the reaction Ru(CO)3* → Ru(CO)2* + CO* on Ru(10-11) | rev-vdW-DF2 (remark: this method missed its lab check; a ligand is bound by another atom than usual; the barrier may be too low, as DFT didn't follow the whole path; an earlier saddle may be higher) | activation energy (Ea) relative to the adsorbed reactant state 0.04 eV